A surface Ir atom (bonded to 9 Ir, and to Cl of the adsorbate; level with the adsorbate-free surface's top heavy atom; one of 6 alike) beside reacted PCl3 (split into ClP (on Ir) and 2 × Cl (on Ir)) on Ir(111) (clean surface) (θ = 0.98 nm⁻²) was studied in r2SCAN+rVV10 (remark: other products may be lower), where its shortest bond length Ir-Ir equals 2.62 Å, its longest bond length Ir-Ir equals 2.79 Å and its bond length Ir-Cl (to the adsorbate) equals 2.50 Å.
Within HSE06 ΔSCF on r2SCAN+rVV10 geometries, a Cl atom (in AlCl2H5HfN3; bonded to Al) of the adsorbed product of the step Hf-N-H* + AlCl3 → Hf-N-AlCl2* + HCl (earlier: HfCl4 binds at N-H and loses Cl as HCl, then NH3 replaces the grafted group's Cl with NH2, releasing HCl (three times)) on Si3N4(0001) (β phase, NH2: 6.0 nm⁻², NH: 6.0 nm⁻²) (θ = 0.67 nm⁻²) (remark: its lab check passed, but had no case like this; the product may have lower forms) is found to have a core-level Cl 2p3/2 binding energy (from the vacuum level of the adsorbate-free surface, calibrated to one measured line) of 202.54 eV.
One triplet O2 molecule in a-SiCN:H with 39 at.% H (modeled as Si36N22C28H54) (at the bottleneck in one glass model, encircled by 12 Si, 5 C and 7 N atoms, centred 1.47 Å from the closest atom of the undistorted host, tightest contact 2.00 Å from guest O to host H) was studied in r2SCAN+rVV10 (remark: not checked against measurements; the glass is a bond-switching model; the search can miss sites where the gas takes an electron or reacts), where its barrier to permeation (highest point of the easiest path through the glass, relative to the free gas) equals 1.05 eV, its barrier to diffusion (highest point of the easiest path through the glass, relative to the lowest site) equals 1.34 eV and its zero-point correction to the barrier to permeation equals 0.05 eV.
an excess chlorine atom in a-Ta36Si14N50 (lowest-energy site, averaged over cells) was studied in r2SCAN (remark: a most stable site has a host atom moved to another place, and a lower one may have been missed; a learned potential made the glass), where its distance from Cl to the nearest host atom equals 2.54 Å and its coordination number of Cl equals 8.7.